crystal	space group	system	theory	remark	ΔE_sub [eV]
rhombohedral Hf1 Nb3 O6	R-3	yttrium at the hafnium position, on 1 of 4 sublattice sites	DFT-PBEsol	doubtful: two programs disagree under PBEsol	0.32